Computed values

Within r²SCAN, the point defect Be_i in wurtzite GaN (charge +2, atom: Be with 3 N at 1.68 Å and 6 Ga at 2.26 to 2.60 Å, part of the defect) is found to have a Bader charge of Be (ground state) of 1.68 e.
Within r²SCAN, a Hf_Ga-Be_Ga pair in β-Ga2O3 (charge 0, on the Ga site with 6 O at 1.94 to 2.08 Å and the Ga site with 4 O at 1.84 to 1.87 Å, atom: Be with 4 O at 1.63 to 1.74 Å, part of the defect) is found to have a Bader charge of Be (ground state) of 1.75 e.
Within r²SCAN, a F_i-Be_Si pair in 4H-SiC (4H polytype, charge -1, on the Si site with 4 C at 1.89 to 1.90 Å, atom: Be with 1 F at 1.54 Å and 3 C at 1.80 to 1.87 Å, part of the defect) is found to have a Bader charge of Be (ground state) of 1.65 e.
Vacancy-mediated migration of beryllium in Mo3Si (Pm-3n) (on Mo's site, paired with a vacancy of Mo) was studied in r²SCAN, where its Bader charge of Be (in the lowest state) equals 1.45 e, its magnetic moment of Be (in the lowest state) equals 0 μB, its relaxation volume (in the lowest state) equals -9.5 Å³, its shortest Be-Mo distance (in the lowest state) equals 2.40 Å and its shortest Be-Si distance (in the lowest state) equals 2.47 Å.
Within r²SCAN, the point defect Be_Au in AuAl2 (Fm-3m) is found to have a Bader charge of Be of -0.69 e, a magnetic moment of Be of 0 μB, a relaxation volume of -8.9 Å³ and a shortest Be-Al distance of 2.51 Å.